Q: What does r²SCAN+rVV10 give for the band of the bend of OH bonded to Si (mixed with the Si-O stretch of OH bonded to Si; the lower in wavenumber of 2 such; 2 modes per cell) at the reacting site before the step O-H* + O-HfCl3* → (O)2HfCl2* + HCl (earlier: HfCl4 binds at O-H and loses Cl as HCl) on amorphous SiO2 surface model (OH coverage = 4.1 nm⁻²) (1.5 nm² cell) (remark: one small patch, and a learned potential made the glass)?
A: The share of the named motion in the band is 63 %.

Task: estimate the r²SCAN+rVV10 result for the band of the rock of CH3 bonded to Si (the highest in wavenumber of 3 such; 2 modes per cell) at the reacting site after the step N-H* + SiMe3Cl → N-SiMe2Cl* + CH4 on β-Si3N4(0001) with 6.0 NH2 and 6.0 NH per nm² (1.5 nm² cell) (remark: the product may have lower forms).
Answer: share of the named motion in the band 66 %